PBEsol+SOC run on SrMnAlIn2 in P4/mmm (remark: not the ground state; doubtful) finished: calculated band gap = 0.00 eV
LDA+SOC run on Sb4Te3 in R-3m, uniaxially strained by -3% along [11-20] (remark: doubtful: it relaxed to a cell whose proportions differ from the given one's by over 8%) finished: strain-induced change in total energy = 4.147 meV per atom, σ_uniaxial (tensile > 0) = -1.457 GPa
r²SCAN run on TiNi4Al5 in P4/mmm, +1% biaxial strain in the (001) plane finished: ε⊥ (normal to the (001) plane) = -1.045 %
r²SCAN run on ordered Zr1.5Ti0.5CSn in P3m1, uniaxially strained by +2.4% along [11-20] finished: average DOS within approximately ±0.2 eV of the Fermi level = 0.409 states/eV per atom, strain-induced change in total energy = 5.852 meV per atom, σ_uniaxial (tensile > 0) = 4.593 GPa
SevenNet-0 (machine-learned potential) run on ordered GaP0.25As0.25Sb0.5 in Amm2 (remark: without LO-TO splitting) finished: top zone-centre optical mode = 291 cm-1
HSE06 run on Ca4GeTe2S3 in C2, uniaxially strained by -0.8% along [100] finished: volume per atom = 26.6 Å³ per atom
mBEEF run on Pt3Ni3Zn2 in Pmmm finished: magnetic moment per atom = 0.34 Bohr magnetons per atom
rev-vdW-DF2 run on Hf3S4SeTe in P3m1 finished: volume per atom = 23.6 Å³ per atom